| compound | symmetry | system | method | remark | result | measured |
|---|---|---|---|---|---|---|
| CdSe | Fm-3m | +1% biaxial strain in the (001) plane | HSE06 hybrid DFT | doubtful | theoretical band gap 0.49 eV | unstrained CdSe (phase not stated): band gap = 1.74 eV (bulk, direct) |
| monoclinic Hg3 S3 Se1 Zn1 | Pm | - | TASK | - | electron effective mass 0.10 m_e | - |
| tetragonal Cd3 Sn1 Te4 | I-42m | - | r2SCAN meta-GGA | doubtful | electron effective mass 0.27 m_e | - |
| B1 zinc oxide | - | - | WC | - | theoretical smallest direct gap 2.334 eV | ZnO (wurtzite, P63mc): band gap = 3.4 eV (300 K) |
| cubic Ge1 Ru2 Si1 | Fm-3m | - | HSE06 hybrid DFT | doubtful: it includes the strain energy of another functional's geometry | formation energy -0.60 eV/atom | - |
| AcInTe2 | P21/m | - | r²SCAN+SOC | - | theoretical band gap 1.49 eV | - |
| orthorhombic Mo3 Nb2 W1 | Cmmm | - | DFT (PBEsol) | - | longitudinal speed of sound in a polycrystal 5.885 km/s; transverse speed of sound in a polycrystal 3.054 km/s; elastic Debye temperature 403.6 K | - |
| monoclinic As2 Ga5 P3 | Cm | at 2 GPa | DFT (PBEsol) | - | static dielectric constant 13.3 | - |
| orthorhombic Co1 Pt3 Ru2 V2 | Fmmm | - | SevenNet-l3i5 (machine-learned potential) | doubtful: the cell and its end members may not have kept one structure | energy of mixing from VRuPt2 and VRuCo2 in the P4/mmm structure 5.980 meV/atom | - |
| Rb2MgCdF6 | Fm-3m | +2.25% biaxial strain in the (001) plane | DFT (PBEsol) | - | volume 15.6 Å³/atom | - |
| tetragonal Al2 Ga1 In1 Sb4 | P-4m2 | at 1 GPa | PET-OMAD-S+D3(BJ) (machine-learned potential) | without LO-TO splitting | highest zone-center phonon 340 cm-1 | - |
| monoclinic Ge1 Si6 Sn1 | Pm | - | WC | - | volume 21.9 Å³/atom | - |